compound & space group & case & functional & remark & result & observed \\
\hline
orthorhombic ordered InAs0.5Sb0.5 & Pmn21 & - & rev-vdW-DF2 & doubtful: it includes the strain energy of another functional's geometry & ΔH_f -0.11 eV per atom & - \\
beta-Zn2P2O7 & C2/m & - & PBE0 & - & calculated electronic band gap 6.34 eV & - \\
(11-20)-oriented wurtzite ZnO surface & - & d_slab = 4.9 Å & DFT-PBE & - & average nearest-neighbor distance 1.919 Å; slab thickness between the outermost nuclei 3.292 Å; minimum nearest-neighbour distance 1.885 Å & - \\
tetragonal BaPbTi2O6 & I4mm & fluorine replacing oxygen (next to 1 Ti), on 1 of 18 sublattice sites & DFT (r2SCAN) & doubtful & net magnetic moment of the simulation cell (spin only) 0.112 Bohr magnetons; largest on-site spin moment 0.052 Bohr magnetons & - \\
orthorhombic ordered Sn0.5Ge0.5O2 & Pmn21 & neutral vacant germanium site, cell size N_atoms = 24 & optB88-vdW & - & net magnetic moment of the simulation cell (spin only) 3.989 Bohr magnetons; largest on-site spin moment 0.604 Bohr magnetons & - \\
Mg2GeSiN4 & P21 & Fe substituting for Si, 1 in 4 & DFT-PBEsol & - & unit-cell edge length a 5.403 Å; unit-cell parameter b 5.096 Å; c-axis lattice parameter 6.585 Å; average distance from the dopant site to its 4 nearest neighbors 1.866 Å; ΔV/V (per-atom volumes) 1.247 % & - \\
triclinic LuScSiGeO7 & P1 & - & DFT-PBE & - & ΔH_f -2.91 eV per atom & - \\
monoclinic TaWMo2S8 & Cm & sheet, number of layers: 1 & r²SCAN+D3(BJ) & - & ΔH_f -1.00 eV per atom & - \\
rock-salt SnSe & Fm-3m & Bi substituting for Sn, 1 in 16 & hybrid DFT (HSE06) & - & net magnetic moment of the simulation cell (spin only) 1 Bohr magnetons; largest on-site spin moment 0.334 Bohr magnetons & - \\
tetragonal PbSiC2 & P-4m2 & indium replacing silicon, on 1 of 8 sublattice sites & vdW-DF2 & doubtful: it includes the strain energy of another functional's geometry & substitution energy 1.98 eV & - \\
trigonal MoCrS2Se2 & P3m1 & iodine replacing selenium (next to 3 Mo), x_I = 25% & PBE+D3(BJ) & doubtful & net magnetic moment of the simulation cell (spin only) 0.174 Bohr magnetons; largest on-site spin moment 0.110 Bohr magnetons & - \\
monoclinic CdAu3P6 & C2 & - & SevenNet-l3i5 (machine-learned potential) & - & ΔH_f -0.12 eV per atom & - \\
ScAlO3 & R-3 & - & MACE-MPA-0 (machine-learned potential) & - & Hill shear modulus 96.56 GPa; polycrystalline Young's modulus (Hill) 248.8 GPa; C11 347.3 GPa; C12 151.4 GPa; C13 111.0 GPa; C33 326.0 GPa & ScAlO3 (perovskite, Pnma): shear modulus = 140 GPa (isotropic aggregate) \\
(001)-oriented monoclinic Al4GeO8 surface & C2/m & d_slab = 15.1 Å & DFT-PBE & - & VBM depth below vacuum 6.62 eV & - \\
(001)-oriented B33 ZrNi surface & Cmcm & d_slab = 6.1 Å & DFT-PBE & - & average nearest-neighbor distance 2.581 Å; slab thickness between the outermost nuclei 3.877 Å; minimum nearest-neighbour distance 2.569 Å & - \\
Nb3SnS8 & - & sheet & WC & - & workfunction 5.53 eV & - \\
monoclinic TiPtSe3Te & Cm & sheet, layer count 4 & rev-vdW-DF2 & - & DOS within ~0.2 eV of E_F 0.255 states/eV per atom & - \\
Ga3Al2Sb5 & R3m & - & DFT-PBE & - & cell volume per atom 30.1 A^3/atom & - \\
β-Ge3N4 & P63/m & neutral nitrogen interstitial, cell size N_atoms = 28 & DFT-PBEsol & doubtful & largest on-site spin moment 0.276 Bohr magnetons & - \\
orthorhombic FeCoNi & Imm2 & - & DFT-PBEsol & - & DOS within ~0.2 eV of E_F 1.124 states/eV per atom; mean magnitude of the group velocity on the Fermi surface 2.478 10⁵ m/s; spin polarization near E_F -66.80 %; largest on-site spin moment 2.512 Bohr magnetons & - \\
rhombohedral ordered ScGa0.5Al0.5O3 & R3 & hafnium replacing scandium (site 1 of 2), on 1 of 8 sublattice sites & SevenNet-0 (machine-learned potential) & - & substitution energy 0.09 eV & - \\
(11-20)-oriented trigonal SrGaSiH surface & P3m1 & d_slab = 4.2 Å & DFT-PBE & - & calculated electronic band gap 0.70 eV & - \\
(0001)-oriented β-Si3N4 surface & - & d_slab = 7.3 Å & r²SCAN+rVV10 & - & VBM depth below vacuum 6.02 eV & - \\
ordered BiSbSe0.5TeS1.5 & - & sheet & DFT (LDA) & doubtful: it includes the strain energy of another functional's geometry & alloy formation energy referenced to the corresponding Bi2Sb2SeTe5 and Bi2Sb2SeS5 sheets -3.657 meV/atom & - \\
Re4As6S3 & R3m & V substituting for Re (next to 3 As, 3 Re and 3 S), 1 in 8 & DFT-PBE & doubtful: it includes the strain energy of another functional's geometry & substitution energy -0.21 eV & - \\
(10-10)-oriented wurtzite InSb surface & - & d_slab = 15.9 Å & DFT (r2SCAN) & - & E_vac − E_CBM 3.98 eV & InSb (cubic, F-43m): electron affinity = 4.59 eV \\
(010)-oriented orthorhombic Cs2ZrPAs surface & Immm & d_slab = 10.7 Å & r²SCAN+SOC & - & workfunction 2.81 eV & - \\
Ga3AlAs4 & Pm & - & r²SCAN+D3(BJ) & doubtful: the result may have an error that comes from the set-up or the analysis & electron effective mass m* 0.11 m_e & - \\
(110)-oriented tetragonal ordered Cd0.5Zn0.5Te surface & I-42d & d_slab = 11.1 Å & MS2 & doubtful: it includes the strain energy of another functional's geometry & surface energy 0.30 J m-2 & - \\
trigonal TaGeSi & P3212 & - & PET-OMAD-S (machine-learned potential) & - & ΔH_f -0.43 eV per atom & - \\
Sb2Se2Te & - & sheet & DFT-PBE & - & unit-cell edge length a 4.143 Å; unit-cell parameter b 7.175 Å; average nearest-neighbor distance 2.892 Å; height difference Δz between the highest and lowest atoms 7.166 Å; mean interatomic distance between antimony and its 6 nearest neighbouring atoms 2.997 Å & - \\
rhombohedral Sb2SSeTe & R3m & sheet, layer count 2 & PBE+D3 & - & calculated electronic band gap 0.48 eV & - \\